First-principles data

| Crystal | System | Method | Remark | Result |
|---|---|---|---|---|
| Si(100)-(2×1):Cl with one Cl on each dimer atom | etch step (*Si)2SiCl2 + Cl(g) → (*Si)SiCl3 + *Si• (Cl• breaking the Si-Si back bond; once the site has reacted with 1 Cl2), 1.18 nm² cell | r2SCAN+rVV10 | includes the strain of a crowded layer; the saddle may be that of another motion; without the halogen atom's spin-orbit coupling | zero-point correction to the transition-state energy (relative to the separated reactants) 0.01 eV |
| SiO₂ (amorphous) | reaction Si-O + CH3OH → Si-OCH3 + H-O of one molecule with one Si-O bond, at one 1.63 Å bond picked as typical, with the attacked Si bonded to 4 O, and the leaving O to 2 Si at an angle of 126° to the bond | r2SCAN+rVV10 | a learned potential made the glass; the highest of 2 saddles | zero-point correction to the transition-state energy (relative to the free gas and the empty glass) -0.01 eV |
| organosilica glass (SiCOH) with Si:CH3 = 3:2 (model composition Si₂₇C₁₈O₄₅H₅₄) | reaction Si-O + HCl → Si-Cl + H-O of one molecule with one Si-O bond, at one 1.64 Å bond picked for a low product, with the attacked Si bonded to 3 O and 1 C, and the leaving O to 2 Si at an angle of 140° to the bond | r2SCAN+rVV10 | the glass is a bond-switching model; rough, as the saddle's unstable mode wasn't resolved | zero-point correction to the transition-state energy (relative to the free gas and the empty glass) 0.11 eV |
| hydroxylated ZrO₂(1̄11) in the monoclinic phase, with 4.5 bridging OH/nm² | reaction C6H11O* + H2 → C6H12O + H* at a full inhibitor layer of 3-hexyne (bound by hexyne + H* → C6H11*; 3.0 per nm²), 1.33 nm² cell | r2SCAN+rVV10 | - | zero-point correction to the transition-state energy (relative to the separated reactants) 0.14 eV |
| a-Ta₂O₅ with a surface OH coverage of 4.7 per nm² | reaction C6H6N* + H2 → aniline + H* at a full inhibitor layer of aniline (bound by aniline + OH* → C6H6N* + H2O; 3.9 per nm²), 1.27 nm² cell | r2SCAN+rVV10 | one patch of a glass that a learned potential made; the slab has a lower form | zero-point correction to the transition-state energy (relative to the separated reactants) 0.13 eV |
| Zr₂Al₂O₇ (amorphous) | reaction Al-O + NH3 → Al-NH2 + H-O of one molecule with one Al-O bond, at one 1.85 Å bond picked as typical, with the attacked Al bonded to 6 O, and the leaving O to 2 Al and 1 Zr at angles of 111° and 114° to the bond | r2SCAN+rVV10 | a learned potential made the glass; other bonds change too; the attacked bond doesn't fully break | zero-point correction to the transition-state energy (relative to the free gas and the empty glass) 0.01 eV; zero-point correction to the reaction energy (from the free gas and the empty glass) 0.15 eV |
| B/P co-doped amorphous silica (3 B and 2 P per 14 Si, Si₂₈B₆P₄O₇₅ supercell) | reaction P-O + H2O → P-OH + H-O of one molecule with one P-O bond, at one 1.56 Å bond picked as typical, with the attacked P bonded to 4 O, and the leaving O to 1 P and 1 Si at an angle of 147° to the bond | r2SCAN+rVV10 | the glass is a bond-switching model; other bonds change too; the highest of 2 saddles; the H passes by way of another atom; a higher saddle may lie on the way | zero-point correction to the transition-state energy (relative to the free gas and the empty glass) 0.01 eV |
| otherwise H-covered 4H-SiC(0001̄) | reaction C2H4(g) → C2H4* (addition to dangling bonds; one C atom bonds to each site) at two neighbouring top atoms (bare C and bare C), 0.98 nm² cell | r2SCAN+rVV10 | its electronic state is in doubt | zero-point correction to the transition-state energy (relative to the separated reactants) 0.05 eV |
| phosphosilicate glass with one P to eight Si (modelled as Si32P4O74) | reaction P=O + HF → P(F)-OH of one molecule with one P=O bond, at one 1.46 Å bond picked for a low transition state, with the attacked P bonded to 4 O, and the double bond's O to 1 P | r2SCAN+rVV10 | the glass is a bond-switching model; other bonds change too; the highest of 2 saddles; rough, as the saddle's unstable mode wasn't resolved | zero-point correction to the transition-state energy (relative to the free gas and the empty glass) 0.10 eV |
| Si₂N₂O (amorphous) | reaction Si-N + HBr → Si-Br + H-N of one molecule with one Si-N bond, at one 1.73 Å bond picked for a low transition state, with the attacked Si bonded to 1 O and 3 N, and the leaving N to 3 Si at angles of 93° and 156° to the bond | r2SCAN+rVV10 | a learned potential made the glass; the highest of 2 saddles; rough, as the saddle's unstable mode wasn't resolved; the attacked bond doesn't fully break; a higher saddle may lie on the way | zero-point correction to the transition-state energy (relative to the free gas and the empty glass) 0.11 eV |
| MgAl₂O₄ (amorphous) | reaction Mg-O + H2O → Mg-OH + H-O of one molecule with one Mg-O bond, at one 2.27 Å bond picked for a low transition state, with the attacked Mg bonded to 5 O, and the leaving O to 2 Al and 2 Mg at angles of 86°, 89° and 127° to the bond | r2SCAN+rVV10 | a learned potential made the glass; other bonds change too; rough, as the saddle's unstable mode wasn't resolved | zero-point correction to the transition-state energy (relative to the free gas and the empty glass) 0.04 eV |
| hydrogenated amorphous silicon carbon nitride (SiCN:H) with 39 at.% H (model composition Si₃₆N₂₂C₂₈H₅₄) | reaction Si-C + NH3 → Si-NH2 + H-C of one molecule with one Si-C bond, at one 1.85 Å bond picked as typical, with the attacked Si bonded to 1 H, 1 N and 2 C, and the leaving C to 1 H and 3 Si at angles of 106°, 110° and 116° to the bond | r2SCAN+rVV10 | the glass is a bond-switching model; other bonds change too | zero-point correction to the transition-state energy (relative to the free gas and the empty glass) -0.04 eV |
| HfAl₂O₅ (amorphous) | reaction Al-O + H2O → Al-OH + H-O of one molecule with one Al-O bond, at one 1.71 Å bond picked for a low transition state, with the attacked Al bonded to 4 O, and the leaving O to 2 Al and 1 Hf at angles of 123° and 128° to the bond | r2SCAN+rVV10 | a learned potential made the glass; other bonds change too; the attacked bond doesn't fully break | zero-point correction to the transition-state energy (relative to the free gas and the empty glass) 0.03 eV; zero-point correction to the reaction energy (from the free gas and the empty glass) 0.13 eV |
| hydrogenated amorphous silicon nitride (SiN:H) with 20% H (modelled as Si44N62H26) | reaction Si-H + HF → Si-F + H2 of one molecule with one Si-H bond, at one 1.48 Å bond picked for a low transition state, with the attacked Si bonded to H at 1.48, N at 1.69, N at 1.72 and N at 1.78 Å, and the leaving H to 1 Si | r2SCAN+rVV10 | the glass is a bond-switching model; other bonds change too | zero-point correction to the transition-state energy (relative to the free gas and the empty glass) 0.00 eV |
| H-free amorphous silicon oxycarbide with 9 at.% C (Si₄₂C₁₀O₆₄ model) | reaction Si-C + H2 → Si-H + H-C of one molecule with one Si-C bond, at one 1.89 Å bond picked as typical, with the attacked Si bonded to 3 O and 1 C, and the leaving C to 4 Si at angles of 107°, 114° and 117° to the bond | r2SCAN+rVV10 | the glass is a bond-switching model; other bonds change too | zero-point correction to the transition-state energy (relative to the free gas and the empty glass) 0.13 eV |
| a-TiO₂ with a surface OH coverage of 4.1 per nm² | reaction C5H13O3Si* + H2 → C5H14O3Si + H* at a full inhibitor layer of trimethoxy(propyl)silane (bound by Si(nPr)(OMe)3 + H* → SiC5H13O2* + CH4O; 2.0 per nm²), 1.46 nm² cell | r2SCAN+rVV10 | one patch of a glass that a learned potential made | zero-point correction to the transition-state energy (relative to the separated reactants) 0.19 eV |
| non-crystalline Al₂O₃ with 7.2 OH groups per square nanometre and Mo(=NtBu)2(NMe2) grafted onto O by dimethylamine elimination between Mo(=NtBu)2(NMe2)2 and a surface O-H group | reaction Mo(NtBu)2(NMe2)* + H2 → MoH(NtBu)2* + HNMe2, 2.22 nm² cell | r2SCAN+rVV10 | one patch of a glass that a learned potential made; the precursor's own reaction is doubtful; the slab has a lower form | zero-point correction to the transition-state energy (relative to the separated reactants) 0.14 eV |
| hydrogenated amorphous silicon carbide (a-SiC:H, 42 at.% H, Si₄₀C₄₄H₆₀ cell) | reaction Si-Si + HCl → Si-Cl + H-Si of one molecule with one Si-Si bond, at one 2.49 Å bond picked for a low product, with the attacked Si bonded to 1 H, 2 C and 1 Si, and the leaving Si to 3 C and 1 Si at angles of 98°, 107° and 135° to the bond | r2SCAN+rVV10 | the glass is a bond-switching model; the highest of 3 saddles | zero-point correction to the transition-state energy (relative to the free gas and the empty glass) -0.03 eV |
| a-SiOCN (11 at.% H, Si₄₀O₄₀N₁₈C₁₀H₁₄ supercell) | reaction Si-N + HF → Si-F + H-N of one molecule with one Si-N bond, at one 1.72 Å bond picked as typical, with the attacked Si bonded to 2 O and 2 N, and the leaving N to 3 Si at angles of 118° and 118° to the bond | r2SCAN+rVV10 | the glass is a bond-switching model; other bonds change too; the highest of 2 saddles; rough, as the saddle's unstable mode wasn't resolved; the attacked bond doesn't fully break | zero-point correction to the transition-state energy (relative to the free gas and the empty glass) 0.12 eV |
| a-HfO₂ with a surface OH coverage of 6.7 per nm² | reaction O-H* + HfCpCl3 → O-HfCl3* + CpH (HfCpCl3 = trichloro(cyclopentadienyl)hafnium), 1.19 nm² cell | r2SCAN+rVV10 | one patch of a glass that a learned potential made | zero-point correction to the transition-state energy (relative to the separated reactants) -0.12 eV |
| AlN (amorphous) | reaction Al-N + H2 → Al-H + H-N of one molecule with one Al-N bond, at one 1.97 Å bond picked as typical, with the attacked Al bonded to 4 N, and the leaving N to 4 Al at angles of 89°, 107° and 112° to the bond | r2SCAN+rVV10 | a learned potential made the glass; other bonds change too; leaves out any barrier to the bond's final parting | zero-point correction to the transition-state energy (relative to the free gas and the empty glass) 0.16 eV |
| Zn₂SiO₄ (amorphous) | reaction Si-O + H2O → Si-OH + H-O of one molecule with one Si-O bond, at one 1.62 Å bond picked for a low transition state, with the attacked Si bonded to 4 O, and the leaving O to 1 Si and 2 Zn at angles of 95° and 142° to the bond | r2SCAN+rVV10 | a learned potential made the glass; other bonds change too; rough, as the saddle's unstable mode wasn't resolved; the attacked bond doesn't fully break; includes a lasting rearrangement of the glass | zero-point correction to the transition-state energy (relative to the free gas and the empty glass) 0.09 eV |
| HfSiO₄ (amorphous) | reaction Hf-O + H2O → Hf-OH + H-O of one molecule with one Hf-O bond, at one 2.24 Å bond picked as typical, with the attacked Hf bonded to 6 O, and the leaving O to 1 Si and 2 Hf at angles of 104° and 127° to the bond | r2SCAN+rVV10 | a learned potential made the glass; other bonds change too; the attacked bond doesn't fully break | zero-point correction to the transition-state energy (relative to the free gas and the empty glass) 0.02 eV; zero-point correction to the reaction energy (from the free gas and the empty glass) 0.12 eV |
| silicon-rich amorphous SiN:H containing 13 at.% hydrogen (modeled as Si₅₂N₅₆H₁₆) | reaction Si-H + HF → Si-F + H2 of one molecule with one Si-H bond, at one 1.47 Å bond picked for a low transition state, with the attacked Si bonded to 1 H and 3 N, and the leaving H to 1 Si | r2SCAN+rVV10 | the glass is a bond-switching model; the highest of 2 saddles; the H passes by way of another atom | zero-point correction to the transition-state energy (relative to the free gas and the empty glass) 0.05 eV |
| organosilicate glass (SiCOH) with one methyl group to three Si (modelled as Si30C10O55H30) | reaction Si-O + HCl → Si-Cl + H-O of one molecule with one Si-O bond, at one 1.62 Å bond picked as typical, with the attacked Si bonded to 4 O, and the leaving O to 2 Si at an angle of 137° to the bond | r2SCAN+rVV10 | the glass is a bond-switching model; the highest of 2 saddles; rough, as the saddle's unstable mode wasn't resolved; a higher saddle may lie on the way | zero-point correction to the transition-state energy (relative to the free gas and the empty glass) 0.13 eV |
| amorphous Hf2Si2O5N2 | reaction Hf-O + H2O → Hf-OH + H-O of one molecule with one Hf-O bond, at one 1.96 Å bond picked for a low product, with the attacked Hf bonded to 6 O, and the leaving O to 2 Hf at an angle of 147° to the bond | r2SCAN+rVV10 | a learned potential made the glass; other bonds change too; the attacked bond doesn't fully break | zero-point correction to the transition-state energy (relative to the free gas and the empty glass) 0.00 eV; zero-point correction to the reaction energy (from the free gas and the empty glass) 0.09 eV |
| amorphous Ga2O3 | reaction Ga-O + H2O → Ga-OH + H-O of one molecule with one Ga-O bond, at one 1.79 Å bond picked for a low product, with the attacked Ga bonded to 4 O, and the leaving O to 2 Ga at an angle of 103° to the bond | r2SCAN+rVV10 | a learned potential made the glass; other bonds change too; the attacked bond doesn't fully break | zero-point correction to the transition-state energy (relative to the free gas and the empty glass) -0.02 eV; zero-point correction to the reaction energy (from the free gas and the empty glass) 0.11 eV |
| amorphous Si3N4 | reaction Si-N + HF → Si-F + H-N of one molecule with one Si-N bond, at one 1.66 Å bond picked for a low transition state, with the attacked Si bonded to 4 N, and the leaving N to 3 Si at angles of 113° and 121° to the bond | r2SCAN+rVV10 | a learned potential made the glass; the attacked bond doesn't fully break | zero-point correction to the transition-state energy (relative to the free gas and the empty glass) -0.02 eV; zero-point correction to the reaction energy (from the free gas and the empty glass) 0.13 eV |
| Cu native-oxide surrogate, Cu₂O(100) with 5.6 bridging OH per square nanometer | reaction O-H* + RuCpEt(CO)2 → O-RuEt(CO)2* + CpH (RuCpEt(CO)2 = dicarbonyl(cyclopentadienyl)(ethyl)ruthenium), 1.43 nm² cell | r2SCAN+rVV10 | - | zero-point correction to the transition-state energy (relative to the separated reactants) -0.12 eV |
| CaMgSi₂O₆ (amorphous) | reaction Si-O + H2O → Si-OH + H-O of one molecule with one Si-O bond, at one 1.59 Å bond picked as typical, with the attacked Si bonded to 4 O, and the leaving O to 1 Si and 2 Ca at angles of 129° and 130° to the bond | r2SCAN+rVV10 | a learned potential made the glass; other bonds change too; the highest of 2 saddles; the attacked bond doesn't fully break; a higher saddle may lie on the way | zero-point correction to the transition-state energy (relative to the free gas and the empty glass) 0.00 eV |